When Si3Ge in the P-4m2 structure with 4.17% Pb occupancy of the Si sublattice (1.5×10²¹ cm⁻³) (ordered alloy host, neutral periodic dopants, site surrounded by 2 Si and 2 Ge, undoped r2SCAN lattice kept, Wyckoff site symmetry mm2) is calculated with r²SCAN (remark: not checked against measurements; another form is close in energy, and other methods may prefer it), the average Pb nearest-neighbor distance is 2.593 Å, the shortest Pb nearest-neighbor distance is 2.575 Å, the d_max(Pb–NN) is 2.610 Å, the displacement Δr of Pb relative to the host lattice site is 0.00 Å, the average nearest-neighbor distance of the replaced atom in the undoped crystal is 2.379 Å and the mean normal strain (ε_xx + ε_yy + ε_zz)/3 on freeing the cell is 0.766 %.